First-principles data

DFT (PBEsol) predicts that BaZn₂P₂ in P3̄m1, trigonal (remark: without LO-TO splitting) has a highest zone-center phonon frequency of 297 cm-1.
r2SCAN+D3(BJ)-ATM predicts that Hf₂SnSiO₈ in I4̄m2, tetragonal (remark: without LO-TO splitting) has a highest zone-center phonon frequency of 959 cm-1.
DFT-LDA predicts that GeSiSb2 in R3m (remark: without LO-TO splitting) has a highest zone-center phonon frequency of 391 cm-1.
PET-OMat-S+D3(BJ) (machine-learned potential) gives SnZr3SSe7 in P3m1 (remark: without LO-TO splitting) a highest zone-center phonon frequency of 307 cm-1.